Calculated properties

A surface Al atom (bonded to F and 4 O, and to S of the adsorbate; 1.7 Å below the adsorbate-free surface's top heavy atom) beside intact adsorbed EtSH on amorphous Al2O3 with 7.2 F per nm² (coverage 0.90 per nm²) was studied in r2SCAN ΔSCF on r2SCAN+rVV10 geometries (remark: its lab check passed, but had no case like this; one small patch, and a learned potential made the glass; the surface is metastable, as it has a lower form; a bond of the surface opens), where its core-level Al 2p3/2 binding-energy shift (relative to the substrate's own line) equals 0.40 eV, its initial-state part of the Al 2p3/2 shift (relative to the substrate's own line) equals 0.48 eV and its final-state (screening) part of the Al 2p3/2 shift (relative to the substrate's own line) equals -0.08 eV.